Computed values

With r²SCAN, we obtain for aluminum diffusing interstitially in cubic ZnS (path: the lowest for long-range travel, charge +1) (remark: a rival form or path lies close; not checked against measurements) a migration barrier at a hydrostatic volume change of -1.5% of 0.991 eV, a migration barrier at a hydrostatic volume change of +1.5% of 0.907 eV, a migration barrier at -2% biaxial strain in the (001) plane in the most favourable orientation of 0.976 eV, a migration barrier at +2% biaxial strain in the (001) plane in the most favourable orientation of 0.892 eV, a migration barrier at -1% strain under uniaxial stress along [110] in the most favourable orientation of 0.920 eV and a migration barrier at +1% strain under uniaxial stress along [110] in the most favourable orientation of 0.902 eV.